First-principles data

* interstitial H near the interface of amorphous La2O3 on amorphous SiO2, 3.1 Å into the amorphous La2O3 from interface 1, bonded to 1 La + 1 O at charge +1, bonded to 3 La at charge -1: HISS (remark: one site in one model; a metastable level in HSE06; the H stays a proton, with its electrons on the stack's own atoms; the same calculation in HSE06 missed its lab check) trap energy E_T − E_V for the +1/0 transition, with respect to the a-La2O3 valence band 4.58 eV, trap energy E_T − E_V for the 0/-1 transition, with respect to the a-La2O3 valence band 3.11 eV